When the (100) Sc2CoAl4Ge2 surface [I4/mmm, No. 139] (8.0 Å thick) is calculated with HISS (remark: doubtful: it includes the strain energy of another functional's geometry), the surface energy is 1.6 J/m².

We ran r2SCAN+rVV10 on Bi substituting for Zn in BeZnSi2P4 [I-4] (1 in 5) (remark: doubtful: it includes the strain energy of another functional's geometry) and found that its substitution energy is 4.0 eV.

We ran HSE on the (10-10) Hf2Ni4ZnAl surface [P-3m1, No. 164] (3.5 Å thick) (remark: doubtful) and found that its density of states within about 0.2 eV of the Fermi level is 0.639 states/eV per atom.

We ran rev-vdW-DF2 on ordered Al0.25Ga0.75Te0.75S0.25 [Cm, No. 8] and found that its volume is 28 Å³ per atom.

When Ba2MgAgAl4 [C2/m, No. 12] is calculated with AM05, the density of states within about 0.4 eV of the Fermi level is 0.688 states/eV per atom.

We ran HSE on the (001) Rh2MoO6 surface [P4_2/mnm, No. 136] (18.0 Å thick) (remark: doubtful) and found that its electron affinity is 3.7 eV.

When the (001) surface of MnGa12 [Im-3] (3.7 Å film) is calculated with r²SCAN, the density of states within about 0.2 eV of the Fermi level is 0.399 states/eV per atom, the spin polarisation near the Fermi level is -5.69 % and the largest spin moment on one atom is 4.057 μB.

When Ti at the Mn position in Hf2CrMn3 [R-3m, No. 166] (1 of 12 replaced) is calculated with r²SCAN (remark: doubtful), the substitution energy is 0.3 eV.